Relaxed structures from a DFT study of Ge on Si's site at the Si core of the 90° Shockley partial in SiC (F-43m)

They can include metastable forms and reference structures, such as a clean host or a free molecule. Learned potentials proposed many of the starting structures, and made any amorphous part.

The defect in the dipole's cell (C288GeSi287), relaxed in r2SCAN:
576
Lattice="15.0888 -15.1411 0.0158 16.9147 15.1411 -0.0209 0 0 12.3218" pbc="T T T"
Si 17.457 -12.285 0.012
C 12.053 -10.413 0.012
C 17.393 -10.396 0.01
Si 13.836 -9.777 0.011
C 8.441 -7.88 0.018
C 13.822 -7.881 0.008
C 19.135 -7.865 0.006
Si 15.607 -7.253 0.008
C 15.644 -5.362 0.007
C 20.926 -5.379 0.008
Si 22.699 -4.785 0.024
Si 6.599 -4.696 0.014
Si 12.089 -4.714 0.004
Si 17.431 -4.732 0.005
C 22.752 -2.899 0.025
C 27.843 -2.915 0.009
C 6.524 -2.808 0.011
C 12.194 -2.822 0.003
C 17.538 -2.843 0.003
Si 2.87 -2.195 0.012
Si 14.033 -2.196 0.005
C 2.606 -0.308 0.036
C 14.294 -0.312 0.006
Si 0.805 0.322 0.007
Si 6.046 0.361 0.029
C 16.277 2.213 0
C 27.266 2.16 0.006
C 11.071 2.349 -0.005
Si 18.079 2.844 -0.004
Si 29.042 2.831 -0.005
Si 12.824 2.901 0.002
C 18.152 4.735 0.002
C 23.548 4.684 0.03
C 12.867 4.766 0.008
Si 25.35 5.333 0.006
Si 14.629 5.379 0.005
Si 19.949 5.356 0.006
C 9.339 7.244 -0.001
C 14.635 7.257 0.007
C 19.965 7.254 0.004
Si 11.103 7.853 0.021
Si 16.399 7.889 0.001
Si 21.754 7.888 0.009
C 11.08 9.716 0.049
C 16.36 9.775 -0.003
C 21.729 9.789 -0.002
Si 12.825 10.356 0.007
Si 18.124 10.409 -0.006
C 18.026 12.298 -0.013
Si 14.468 12.909 -0.016
Si 10.916 0.503 0.142
Si 23.543 2.758 0.067
Si 24.521 -2.322 0.172
C 25.055 -0.498 0.607
Si 8.815 0.507 1.174
C 26.588 -0.492 1.317
C 13.05 -12.934 1.548
C 20.029 -10.365 1.533
Si 16.505 -9.77 1.549
C 11.129 -7.884 1.549
C 16.49 -7.883 1.548
C 21.774 -7.88 1.54
Si 12.929 -7.252 1.55
Si 18.26 -7.248 1.547
C 12.965 -5.351 1.55
C 18.291 -5.367 1.546
C 7.549 -5.298 1.55
Si 20.066 -4.752 1.548
Si 9.366 -4.66 1.511
Si 14.771 -4.728 1.548
C 20.149 -2.867 1.542
C 9.409 -2.731 1.452
Si 11.337 -2.15 1.529
Si 16.696 -2.202 1.541
C 22.171 -0.38 1.491
C 16.936 -0.316 1.528
Si 18.761 0.313 1.5
Si 30.17 0.313 1.513
C 3.26 2.229 1.535
C 13.647 2.221 1.543
C 18.96 2.201 1.53
C 8.448 2.321 1.469
Si 20.794 2.806 1.535
Si 4.981 2.905 1.518
Si 10.2 2.949 1.528
Si 15.425 2.852 1.542
C 15.494 4.738 1.544
C 20.845 4.711 1.544
C 26.243 4.668 1.54
C 10.219 4.797 1.541
Si 6.695 5.404 1.51
Si 11.988 5.383 1.547
Si 17.274 5.37 1.542
C 17.289 7.26 1.542
Si 13.746 7.874 1.549
Si 19.069 7.892 1.542
C 19.038 9.788 1.537
Si 15.46 10.396 1.538
Si 20.819 10.432 1.536
C 15.367 12.281 1.525
Si 17.105 12.931 1.525
C 16.881 14.822 1.52
Si 14.813 -12.294 1.551
C 14.737 -10.405 1.55
Si 11.13 -9.802 1.553
Si 23.545 -7.292 1.552
Si 7.544 -7.23 1.561
C 23.541 -5.444 1.561
Si 25.29 -4.837 1.627
C 3.822 -2.812 1.556
C 14.878 -2.835 1.55
Si 21.923 -2.271 1.555
Si 26.963 -2.328 1.556
Si 5.608 -2.144 1.571
C 5.336 -0.257 1.622
C 11.757 -0.298 1.593
Si 3.477 0.343 1.565
Si 13.501 0.33 1.562
Si 26.268 2.729 1.553
Si 22.653 5.33 1.569
C 11.987 7.245 1.558
C 22.666 7.253 1.551
C 13.711 9.751 1.55
C 25.261 -2.994 1.716
C 24.383 2.109 1.658
Si 23.919 0.234 1.871
C 9.092 -0.276 2.898
Si 8.599 -2.104 3.025
C 29.274 -0.335 3.012
Si 21.34 0.27 3.02
Si 27.399 0.266 2.965
Si 7.577 2.949 3.018
C 7.579 4.803 3.045
C 15.713 -12.925 3.09
Si 17.463 -12.286 3.094
C 12.049 -10.42 3.09
C 17.394 -10.401 3.089
Si 13.833 -9.781 3.089
Si 19.148 -9.759 3.083
C 8.441 -7.883 3.098
C 13.822 -7.885 3.088
C 19.13 -7.886 3.085
Si 15.607 -7.255 3.087
Si 20.894 -7.273 3.082
Si 10.236 -7.23 3.086
C 15.645 -5.365 3.086
C 20.902 -5.415 3.087
C 10.256 -5.301 3.073
Si 22.668 -4.845 3.094
Si 12.08 -4.702 3.089
Si 17.43 -4.733 3.085
Si 6.651 -4.638 3.095
C 22.675 -3.018 3.091
C 27.845 -2.902 3.103
C 12.164 -2.804 3.099
C 17.534 -2.845 3.082
C 6.645 -2.67 3.093
Si 2.863 -2.197 3.09
Si 14.024 -2.19 3.093
Si 19.325 -2.222 3.079
C 2.619 -0.306 3.087
C 14.296 -0.306 3.114
C 19.546 -0.334 3.058
Si 0.818 0.324 3.071
Si 10.864 0.348 3.095
Si 16.104 0.325 3.088
C 11.014 2.239 3.063
C 16.285 2.213 3.08
C 21.657 2.158 3.098
C 27.241 2.165 3.066
C 5.822 2.353 3.069
Si 18.086 2.842 3.075
Si 29.031 2.821 3.062
Si 12.789 2.856 3.078
C 12.845 4.736 3.085
C 18.158 4.736 3.08
C 23.545 4.683 3.13
Si 25.351 5.329 3.088
Si 9.341 5.401 3.076
Si 14.617 5.364 3.084
Si 19.955 5.359 3.084
C 14.627 7.246 3.087
C 9.337 7.254 3.085
C 19.975 7.265 3.081
Si 11.106 7.848 3.104
Si 16.394 7.884 3.082
Si 21.77 7.906 3.086
C 11.089 9.701 3.131
C 16.357 9.771 3.078
C 21.761 9.83 3.077
Si 12.824 10.359 3.096
Si 18.121 10.407 3.075
C 18.022 12.296 3.065
Si 14.462 12.918 3.057
Si 6.013 0.503 3.217
Si 23.532 2.759 3.187
Si 24.355 -2.347 3.269
C 23.843 -0.512 3.733
Si 8.106 0.512 4.255
C 22.303 -0.501 4.406
C 26.731 -0.379 4.549
C 13.036 -12.937 4.623
Si 14.807 -12.3 4.629
C 14.733 -10.408 4.63
C 20.028 -10.362 4.632
Si 11.148 -9.779 4.631
Si 16.502 -9.773 4.629
C 11.139 -7.871 4.625
C 16.487 -7.886 4.628
C 21.776 -7.879 4.623
Si 18.257 -7.252 4.624
Si 23.545 -7.282 4.64
Si 7.543 -7.232 4.638
Si 12.934 -7.247 4.627
C 12.971 -5.351 4.624
C 18.286 -5.373 4.626
C 23.543 -5.427 4.647
C 7.548 -5.302 4.633
Si 20.059 -4.765 4.625
Si 9.363 -4.662 4.625
Si 14.774 -4.728 4.626
C 20.134 -2.891 4.622
C 3.804 -2.832 4.624
C 14.885 -2.839 4.626
C 9.401 -2.733 4.622
Si 21.905 -2.327 4.613
Si 26.957 -2.271 4.633
Si 16.698 -2.203 4.623
Si 5.572 -2.146 4.627
C 16.939 -0.317 4.623
Si 3.414 0.335 4.646
Si 13.436 0.341 4.65
Si 18.742 0.316 4.604
Si 30.149 0.31 4.571
C 3.252 2.229 4.623
C 13.636 2.223 4.623
C 18.948 2.206 4.618
C 8.438 2.322 4.553
Si 15.422 2.848 4.619
Si 20.774 2.821 4.622
Si 26.338 2.809 4.639
Si 4.977 2.911 4.621
Si 10.194 2.903 4.601
C 15.492 4.736 4.623
C 20.838 4.721 4.628
C 26.278 4.713 4.623
C 10.214 4.769 4.611
Si 6.697 5.402 4.596
Si 11.982 5.372 4.628
Si 17.273 5.366 4.621
C 11.985 7.237 4.64
C 17.287 7.256 4.621
C 22.663 7.26 4.631
Si 13.746 7.868 4.628
Si 19.068 7.887 4.621
C 13.714 9.742 4.629
C 19.034 9.78 4.615
Si 15.459 10.397 4.617
Si 20.812 10.422 4.615
C 15.366 12.287 4.603
Si 17.106 12.932 4.603
C 16.883 14.825 4.583
Si 25.299 -4.825 4.685
C 25.276 -2.973 4.741
Si 11.294 -2.152 4.654
C 5.159 -0.284 4.673
C 11.575 -0.268 4.698
C 24.556 2.143 4.743
Si 22.646 5.342 4.65
Si 24.987 0.26 4.955
C 7.824 -0.282 5.966
Si 21.513 0.261 6.05
Si 8.316 -2.137 6.096
C 19.633 -0.337 6.104
C 29.358 -0.338 6.127
Si 27.565 0.265 6.083
C 21.689 2.159 6.139
C 5.873 2.257 6.145
Si 7.587 2.935 6.105
C 7.578 4.792 6.131
C 18.025 12.297 6.146
Si 14.468 12.909 6.144
C 15.707 -12.926 6.171
Si 17.457 -12.285 6.174
C 12.053 -10.413 6.173
C 17.393 -10.396 6.17
Si 13.836 -9.777 6.172
Si 19.145 -9.738 6.163
C 8.442 -7.88 6.179
C 13.822 -7.882 6.17
C 19.135 -7.865 6.164
Si 15.607 -7.253 6.169
Si 20.905 -7.252 6.163
Si 10.24 -7.239 6.166
C 15.644 -5.362 6.169
C 20.926 -5.379 6.168
C 10.27 -5.326 6.153
Si 22.699 -4.785 6.185
Si 6.599 -4.697 6.171
Si 12.089 -4.714 6.165
Si 17.431 -4.732 6.166
C 22.752 -2.899 6.186
C 27.843 -2.915 6.169
C 6.523 -2.808 6.164
C 12.194 -2.822 6.164
C 17.538 -2.843 6.164
Si 2.869 -2.197 6.172
Si 14.033 -2.196 6.166
Si 19.336 -2.219 6.155
C 2.604 -0.309 6.189
C 14.294 -0.312 6.166
Si 0.804 0.321 6.164
Si 16.093 0.324 6.154
Si 6.045 0.36 6.164
C 16.277 2.213 6.161
C 27.266 2.16 6.168
C 11.071 2.348 6.156
Si 18.079 2.844 6.157
Si 23.543 2.758 6.227
Si 29.042 2.831 6.156
Si 12.824 2.9 6.163
C 18.152 4.734 6.163
C 23.548 4.684 6.191
C 12.866 4.766 6.168
Si 25.35 5.333 6.167
Si 9.343 5.389 6.15
Si 14.628 5.379 6.165
Si 19.949 5.356 6.167
C 9.339 7.243 6.16
C 14.634 7.256 6.168
C 19.965 7.253 6.164
Si 11.103 7.853 6.182
Si 16.398 7.888 6.162
Si 21.754 7.888 6.169
C 11.08 9.716 6.21
C 16.36 9.775 6.158
C 21.728 9.789 6.158
Si 12.825 10.356 6.168
Si 18.124 10.409 6.155
Si 24.521 -2.322 6.332
Si 10.914 0.503 6.302
C 25.055 -0.498 6.768
Si 8.814 0.508 7.332
C 26.589 -0.492 7.478
C 9.408 -2.73 7.612
C 8.449 2.323 7.631
C 13.051 -12.934 7.709
Si 14.813 -12.295 7.713
C 14.737 -10.405 7.711
C 20.028 -10.358 7.69
Si 11.13 -9.802 7.714
Si 16.505 -9.771 7.71
C 11.129 -7.884 7.71
C 16.49 -7.883 7.708
C 21.775 -7.878 7.7
Si 12.929 -7.252 7.711
Si 23.545 -7.29 7.713
Si 7.543 -7.229 7.721
Si 18.26 -7.248 7.707
C 12.965 -5.35 7.711
C 18.291 -5.367 7.706
C 23.541 -5.443 7.721
C 7.548 -5.296 7.71
Si 20.066 -4.752 7.708
Si 9.365 -4.659 7.671
Si 14.771 -4.728 7.709
C 20.149 -2.867 7.702
C 3.816 -2.821 7.716
C 14.878 -2.835 7.711
Si 21.923 -2.271 7.716
Si 26.963 -2.328 7.717
Si 5.599 -2.156 7.72
Si 16.696 -2.203 7.702
Si 11.338 -2.15 7.69
C 22.171 -0.38 7.652
C 5.299 -0.283 7.722
C 16.936 -0.316 7.689
Si 3.471 0.34 7.719
Si 13.502 0.33 7.721
Si 18.761 0.313 7.661
Si 30.171 0.313 7.674
C 3.261 2.228 7.695
C 13.648 2.221 7.704
C 18.96 2.201 7.691
Si 26.268 2.729 7.714
Si 20.794 2.806 7.696
Si 4.98 2.914 7.675
Si 10.201 2.95 7.688
Si 15.425 2.851 7.703
C 15.494 4.738 7.705
C 20.845 4.711 7.705
C 26.243 4.668 7.701
C 10.22 4.798 7.702
Si 22.653 5.33 7.73
Si 6.696 5.407 7.67
Si 11.989 5.383 7.707
Si 17.273 5.369 7.703
C 11.988 7.245 7.719
C 17.288 7.259 7.703
C 22.666 7.253 7.711
Si 13.746 7.874 7.71
Si 19.068 7.89 7.703
C 13.712 9.751 7.711
C 19.036 9.784 7.698
Si 15.46 10.396 7.699
Si 20.815 10.427 7.697
C 15.368 12.282 7.686
Si 17.106 12.931 7.686
C 16.885 14.822 7.681
Si 25.29 -4.836 7.788
C 11.759 -0.298 7.751
C 24.383 2.109 7.819
C 25.262 -2.993 7.877
Si 23.919 0.234 8.032
C 9.101 -0.276 9.061
Si 27.4 0.266 9.126
C 17.395 -10.402 9.25
Si 19.148 -9.757 9.244
C 13.822 -7.886 9.249
C 19.13 -7.885 9.246
Si 15.607 -7.255 9.248
Si 20.894 -7.271 9.243
Si 10.235 -7.229 9.247
C 15.645 -5.365 9.247
C 20.902 -5.414 9.248
C 10.255 -5.3 9.234
Si 12.08 -4.702 9.25
Si 17.431 -4.733 9.246
C 17.534 -2.846 9.243
Si 19.325 -2.222 9.24
Si 8.598 -2.103 9.185
C 19.546 -0.334 9.219
C 29.276 -0.334 9.173
Si 0.822 0.323 9.233
Si 16.104 0.325 9.249
Si 21.34 0.27 9.181
C 11.016 2.24 9.223
C 16.285 2.213 9.241
C 27.242 2.165 9.227
C 5.824 2.41 9.229
Si 18.086 2.842 9.236
Si 29.031 2.821 9.223
Si 12.791 2.857 9.239
Si 7.583 2.967 9.177
C 12.846 4.737 9.246
C 18.158 4.736 9.241
C 7.584 4.816 9.207
Si 25.351 5.33 9.249
Si 9.345 5.407 9.237
Si 14.618 5.364 9.245
Si 19.955 5.359 9.245
C 14.627 7.246 9.248
C 9.339 7.259 9.245
C 19.975 7.264 9.242
Si 16.394 7.883 9.243
Si 21.769 7.905 9.247
C 16.357 9.771 9.239
C 21.759 9.828 9.238
Si 18.121 10.406 9.236
C 18.022 12.295 9.227
Si 14.463 12.918 9.218
C 15.715 -12.926 9.251
Si 17.465 -12.287 9.255
C 12.049 -10.42 9.251
Si 13.833 -9.781 9.25
C 8.441 -7.882 9.259
Si 22.668 -4.844 9.255
Si 6.648 -4.636 9.255
C 22.675 -3.018 9.252
C 27.846 -2.901 9.264
C 12.163 -2.803 9.26
C 6.638 -2.666 9.253
Si 2.864 -2.201 9.251
Si 14.024 -2.189 9.254
C 2.624 -0.308 9.25
C 14.297 -0.306 9.275
Si 10.873 0.348 9.253
C 21.657 2.158 9.259
Si 23.532 2.759 9.348
C 23.545 4.683 9.291
Si 11.107 7.851 9.265
C 11.09 9.702 9.292
Si 12.825 10.36 9.257
Si 24.356 -2.346 9.43
Ge 6.063 0.484 9.364
C 23.843 -0.512 9.894
Si 8.152 0.515 10.439
C 22.304 -0.501 10.567
C 26.732 -0.379 10.71
Si 30.151 0.31 10.732
C 8.44 2.327 10.714
C 16.886 14.825 10.746
C 13.037 -12.937 10.785
Si 14.808 -12.3 10.79
C 14.733 -10.409 10.791
C 20.027 -10.354 10.797
Si 11.148 -9.779 10.792
Si 16.503 -9.774 10.79
C 11.139 -7.871 10.786
C 16.487 -7.886 10.789
C 21.777 -7.876 10.785
Si 18.257 -7.253 10.786
Si 23.546 -7.28 10.801
Si 7.542 -7.231 10.799
Si 12.934 -7.247 10.788
C 12.971 -5.35 10.785
C 18.286 -5.374 10.787
C 23.543 -5.426 10.808
C 7.547 -5.3 10.795
Si 20.059 -4.765 10.786
Si 25.3 -4.824 10.846
Si 9.363 -4.662 10.786
Si 14.774 -4.728 10.787
C 20.134 -2.891 10.784
C 3.799 -2.84 10.786
C 14.885 -2.839 10.787
C 9.4 -2.734 10.783
Si 21.905 -2.327 10.774
Si 26.958 -2.271 10.794
Si 5.566 -2.155 10.801
Si 11.294 -2.152 10.815
Si 16.698 -2.203 10.784
C 16.939 -0.317 10.784
Si 3.417 0.332 10.814
Si 13.438 0.342 10.811
Si 18.742 0.316 10.766
C 3.255 2.228 10.785
C 13.636 2.223 10.784
C 18.948 2.206 10.78
Si 15.423 2.848 10.78
Si 20.774 2.821 10.783
Si 26.338 2.809 10.8
Si 4.976 2.92 10.784
Si 10.198 2.907 10.762
C 15.492 4.736 10.784
C 20.838 4.721 10.79
C 26.278 4.713 10.784
C 10.216 4.771 10.772
Si 22.646 5.342 10.811
Si 6.697 5.406 10.758
Si 11.984 5.373 10.789
Si 17.273 5.365 10.782
C 11.986 7.238 10.801
C 17.287 7.255 10.782
C 22.663 7.26 10.793
Si 13.746 7.869 10.79
Si 19.067 7.885 10.782
C 13.714 9.743 10.79
C 19.032 9.778 10.776
Si 15.46 10.397 10.778
Si 20.81 10.418 10.776
C 15.367 12.287 10.764
Si 17.107 12.932 10.764
C 25.276 -2.973 10.902
C 5.143 -0.31 10.892
C 11.577 -0.267 10.859
C 24.556 2.143 10.904
Si 24.987 0.261 11.116
C 7.827 -0.283 12.129
Si 21.513 0.261 12.211
Si 27.565 0.265 12.244
C 15.707 -12.926 12.333
Si 19.145 -9.738 12.328
Si 20.905 -7.252 12.325
Si 10.24 -7.239 12.327
C 10.27 -5.326 12.314
Si 19.336 -2.219 12.316
Si 8.318 -2.14 12.258
C 19.633 -0.337 12.265
C 29.358 -0.338 12.288
Si 16.093 0.325 12.315
C 21.689 2.159 12.3
C 5.874 2.257 12.306
Si 7.586 2.937 12.268
C 7.578 4.792 12.291
Si 9.343 5.389 12.311
